Calculated properties

When Sn2SrO3 in Pcca, no. 54 is calculated with a fit to the RPA's screening (on r2SCAN's bands), the screening parameter is 1.18 Å⁻¹.

We ran a fit to the RPA's screening (on r2SCAN's bands) on Mg4CdSe5 in P3m1 and found that its screening parameter is 1.14 Å⁻¹.

When MgY2S4 in Pnma, no. 62 is calculated with a fit to the RPA's screening (on r2SCAN's bands), the screening parameter is 1.23 Å⁻¹.

We ran a fit to the RPA's screening (on r2SCAN's bands) on lithium niobate-type TiMgO3 and found that its screening parameter is 1.43 Å⁻¹.

We ran a fit to the RPA's screening (on r2SCAN's bands) on Ga2GeTe in I-42d, no. 122 and found that its screening parameter is 1.15 Å⁻¹.

When SnI4 in P21/c is calculated with a fit to the RPA's screening (on r2SCAN's bands), the screening parameter is 1.12 Å⁻¹.

We ran a fit to the RPA's screening (on r2SCAN's bands) on Ga2SO9TeH2 in P21/m, no. 11 and found that its screening parameter is 1.38 Å⁻¹.

When ScY3O6 in Ia-3, no. 206 is calculated with a fit to the RPA's screening (on r2SCAN's bands), the screening parameter is 1.38 Å⁻¹.

We ran a fit to the RPA's screening (on r2SCAN's bands) on BaLi2Te2 in Pnma, no. 62 and found that its screening parameter is 1.13 Å⁻¹.

When ZnSrAsF in P4/nmm, no. 129 is calculated with a fit to the RPA's screening (on r2SCAN's bands), the screening parameter is 1.25 Å⁻¹.

When CdMg2S3 in Fdd2, no. 43 is calculated with a fit to the RPA's screening (on r2SCAN's bands), the screening parameter is 1.20 Å⁻¹.

We ran a fit to the RPA's screening (on r2SCAN's bands) on LaCN2F in Cmcm, no. 63 and found that its screening parameter is 1.41 Å⁻¹.

We ran a fit to the RPA's screening (on r2SCAN's bands) on HfZnO3 in R-3c, no. 167 and found that its screening parameter is 1.46 Å⁻¹.

We ran a fit to the RPA's screening (on r2SCAN's bands) on SbSiTe3 in R-3 and found that its screening parameter is 1.15 Å⁻¹.

When V2Sr3O8 in R-3m, no. 166 is calculated with a fit to the RPA's screening (on r2SCAN's bands), the screening parameter is 1.41 Å⁻¹.

We ran a fit to the RPA's screening (on r2SCAN's bands) on ZnK6Se4 in P63mc, no. 186 and found that its screening parameter is 1.14 Å⁻¹.

When SnZr3O8 in P-1, no. 2 is calculated with a fit to the RPA's screening (on r2SCAN's bands), the screening parameter is 1.44 Å⁻¹.

We ran a fit to the RPA's screening (on r2SCAN's bands) on Cu2CdO4 in I41/a and found that its screening parameter is 1.40 Å⁻¹.

When HfRb2F6 in P-3m1, no. 164 is calculated with a fit to the RPA's screening (on r2SCAN's bands), the screening parameter is 1.42 Å⁻¹.

We ran a fit to the RPA's screening (on r2SCAN's bands) on Y2SiO5 in C2/c, no. 15 and found that its screening parameter is 1.37 Å⁻¹.

When InSb3Se6 in P21/m, no. 11 is calculated with a fit to the RPA's screening (on r2SCAN's bands), the screening parameter is 1.18 Å⁻¹.

When GaZn2AgO4 in I-42m, no. 121 is calculated with a fit to the RPA's screening (on r2SCAN's bands), the screening parameter is 1.38 Å⁻¹.

When Ca3SbBO3 in P63/mmc is calculated with a fit to the RPA's screening (on r2SCAN's bands), the screening parameter is 1.24 Å⁻¹.

When LaB3O6 in C2/c is calculated with a fit to the RPA's screening (on r2SCAN's bands), the screening parameter is 1.45 Å⁻¹.